DFT results

Compound & Symmetry & Theory & Result & experimental value \\
\hline
Sr$_{2}$La$_{7}$In$_{3}$N$_{3}$ & Cmmm & DFT-PBE & theoretical density 6.12 g/cm³; E$_{coh}$ per atom 4.51 eV atom⁻¹; total density of states (TDOS) at E$_{F}$ 0.55 per eV per atom & - \\
UAl$_{4}$ (uranium tetraaluminide) & Imma & DFT-r2SCAN & theoretical density 6.04 g/cm³; decomposition energy (negative if stable) -2 meV atom⁻¹; E$_{coh}$ per atom 4.20 eV atom⁻¹; total density of states (TDOS) at E$_{F}$ 0.33 per eV per atom & density = 6 g/cm³ (293 K) \\
Fe$_{3}$GaAlB$_{3}$ & Pmma & DFT-r2SCAN & theoretical density 6.34 g/cm³; decomposition energy (negative if stable) 35 meV atom⁻¹; E$_{coh}$ per atom 5.10 eV atom⁻¹; total density of states (TDOS) at E$_{F}$ 0.21 per eV per atom & - \\
SmThMg$_{2}$ & Fm-3m & DFT-r2SCAN & theoretical density 6.31 g/cm³; decomposition energy (negative if stable) 80 meV atom⁻¹; total density of states (TDOS) at E$_{F}$ 0.94 per eV per atom & - \\
Ca$_{2}$SbBr & I4$_{1}$/amd & DFT-r2SCAN & theoretical density 3.71 g/cm³; decomposition energy (negative if stable) 4 meV atom⁻¹ & - \\
Sc$_{2}$RePt & Fm-3m & r2SCAN+rVV10 & theoretical density 11.59 g/cm³; decomposition energy (negative if stable) 245 meV atom⁻¹; E$_{coh}$ per atom 6.23 eV atom⁻¹; total density of states (TDOS) at E$_{F}$ 0.59 per eV per atom & - \\
PtIn6Ge2O9 & Fm-3m & DFT-r2SCAN & theoretical density 7.56 g/cm³; decomposition energy (negative if stable) -27 meV atom⁻¹; E$_{coh}$ per atom 4.59 eV atom⁻¹ & - \\
PrNi$_{2}$Ge$_{2}$ & I4/mmm & DFT-r2SCAN & theoretical density 7.94 g/cm³; decomposition energy (negative if stable) -47 meV atom⁻¹; total density of states (TDOS) at E$_{F}$ 0.69 per eV per atom & - \\
CsLi2Pt3 & P6/mmm & DFT-PBE & theoretical density 10.56 g/cm³; decomposition energy (negative if stable) 138 meV atom⁻¹; E$_{coh}$ per atom 3.73 eV atom⁻¹; total density of states (TDOS) at E$_{F}$ 0.23 per eV per atom & - \\
VCoSb & F-43m & DFT-r2SCAN & theoretical density 7.84 g/cm³; decomposition energy (negative if stable) 53 meV atom⁻¹; E$_{coh}$ per atom 4.16 eV atom⁻¹; total density of states (TDOS) at E$_{F}$ 0.96 per eV per atom & - \\
RaBa$_{3}$O$_{4}$ & Pm-3m & DFT-r2SCAN & theoretical density 6.66 g/cm³; decomposition energy (negative if stable) 8 meV atom⁻¹; E$_{coh}$ per atom 5.06 eV atom⁻¹ & - \\
NaNi$_{3}$O$_{6}$ & C2/m & DFT-r2SCAN & theoretical density 4.27 g/cm³; decomposition energy (negative if stable) -14 meV atom⁻¹; E$_{coh}$ per atom 4.39 eV atom⁻¹ & - \\
Ag3TaS4 & P-43m & DFT-r2SCAN & theoretical density 5.57 g/cm³; decomposition energy (negative if stable) 27 meV atom⁻¹; E$_{coh}$ per atom 4.10 eV atom⁻¹ & - \\
CuSe (copper(II) selenide) & P-3m1 & r2SCAN+rVV10 & theoretical density 6.05 g/cm³; E$_{coh}$ per atom 3.52 eV atom⁻¹; total density of states (TDOS) at E$_{F}$ 0.61 per eV per atom & CuSe (P63/mmc): cohesive energy = 603 kJ/mol (heats of formation); CuSe (klockmannite (α), P63/mmc): density = 5.99 g/cm³ \\
Mg$_{2}$GaB$_{3}$ & P-3m1 & DFT-r2SCAN & theoretical density 3.58 g/cm³; decomposition energy (negative if stable) 27 meV atom⁻¹; E$_{coh}$ per atom 4.28 eV atom⁻¹; total density of states (TDOS) at E$_{F}$ 0.18 per eV per atom & - \\
Na$_{2}$MoO$_{4}$ (sodium molybdate) & Fddd & DFT-r2SCAN & theoretical density 3.27 g/cm³; decomposition energy (negative if stable) 37 meV atom⁻¹; E$_{coh}$ per atom 4.94 eV atom⁻¹ & Na2MoO4 (cubic, H1_1 type, Fd-3m): density = 3.6 g/cm³ \\
LaPtGe & Pmmn & DFT-r2SCAN & theoretical density 10.32 g/cm³; decomposition energy (negative if stable) 23 meV atom⁻¹; E$_{coh}$ per atom 5.68 eV atom⁻¹; total density of states (TDOS) at E$_{F}$ 0.42 per eV per atom & - \\
GeNbS$_{2}$ & P-6m2 & DFT-r2SCAN & theoretical density 5.04 g/cm³; E$_{coh}$ per atom 4.71 eV atom⁻¹; total density of states (TDOS) at E$_{F}$ 0.351 per eV per atom & - \\
ScGaAl2O6 & R-3 & DFT-r2SCAN & theoretical density 4.60 g/cm³; decomposition energy (negative if stable) 49 meV atom⁻¹; E$_{coh}$ per atom 6.20 eV atom⁻¹ & - \\
NpOCl & P4/nmm & DFT-r2SCAN & theoretical density 8.63 g/cm³; decomposition energy (negative if stable) -173 meV atom⁻¹; E$_{coh}$ per atom 6.01 eV atom⁻¹ & - \\
VNiPt7 & P312 & DFT-r2SCAN & theoretical density 18.57 g/cm³; decomposition energy (negative if stable) 28 meV atom⁻¹; E$_{coh}$ per atom 5.73 eV atom⁻¹; total density of states (TDOS) at E$_{F}$ 1.01 per eV per atom & - \\
Ca3In2O6 & C2 & DFT-r2SCAN & theoretical density 4.80 g/cm³; E$_{coh}$ per atom 5.11 eV atom⁻¹ & - \\
Nb$_{5}$Te$_{2}$S$_{2}$ & C2/m & r2SCAN+rVV10 & theoretical density 7.60 g/cm³; decomposition energy (negative if stable) -7 meV atom⁻¹; E$_{coh}$ per atom 5.77 eV atom⁻¹; total density of states (TDOS) at E$_{F}$ 0.54 per eV per atom & - \\
Ac$_{2}$BiTe & R-3m & DFT-r2SCAN & theoretical density 8.32 g/cm³; decomposition energy (negative if stable) -3 meV atom⁻¹; E$_{coh}$ per atom 4.46 eV atom⁻¹; total density of states (TDOS) at E$_{F}$ 0.42 per eV per atom & - \\